We ran DSH on rhombohedral strontium magnesium thallium chloride SrMgTl2Cl6 in R-3, rhombohedral and found that its calculated band gap is 6.70 eV.
When tetragonal intermetallic LaMnFePb2 in I-4m2, tetragonal is calculated with HSE03 (remark: not the ground state), the calculated band gap is 0.00 eV.
When B3 AlSb is calculated with HSE06 hybrid DFT, the calculated band gap is 1.78 eV. When it is measured, the band gap is 1.6 eV (300 K).
When hexagonal zirconium nickel silicide ZrNiSi in P-62m, hexagonal is calculated with HSE12s+SOC, the calculated band gap is 0.00 eV.
We ran DFT-LDA on rhombohedral molybdenum nitride Mo2N in R-3m, rhombohedral (at 2 GPa) and found that its calculated band gap is 0.00 eV. In the lab, Mo2N (phase not stated) at ambient pressure shows a band gap of 0 eV (a metal, no gap).
We ran mBEEF on SnSTe in P63mc (-1% uniaxial strain along [1-100]) and found that its calculated band gap is 0.00 eV.
When rhombohedral Zn3Mg2STe4 in R3m, rhombohedral is calculated with CAM-B3LYP, the calculated band gap is 4.60 eV.
We ran HSE06 hybrid DFT on LaInF6 in Fm-3m (+2% biaxial strain in the (001) plane, other dimensions held) and found that its calculated band gap is 8.00 eV.
When tetragonal Ga4Mg4PN3 in I4mm, tetragonal is calculated with BEEF-vdW, the calculated band gap is 0.00 eV.
When WC-type HfS is calculated with TPSS, the calculated band gap is 0.00 eV.
We ran r2SCAN meta-GGA on tetragonal BTaO4 in I41/amd, tetragonal and found that its calculated band gap is 4.01 eV.
When trigonal Ti3S2Te4 in P3m1, trigonal (at 4 GPa) is calculated with rVV10, the calculated band gap is 0.00 eV.
We ran r²SCAN+rVV10 on orthorhombic Hg3SSe2 in Cmc21, orthorhombic and found that its calculated band gap is 0.00 eV.
When rhombohedral scandium gallium aluminum oxide ScGaAl2O6 in R3m, rhombohedral is calculated with DFT (PBEsol), the calculated band gap is 3.12 eV.
When TlCdRhBr6 in P312 is calculated with r²SCANh, the calculated band gap is 2.55 eV.
We ran HSEsol on tetragonal vanadium rhenium copper arsenide V4ReCu3As4 in I4mm, tetragonal and found that its calculated band gap is 0.00 eV.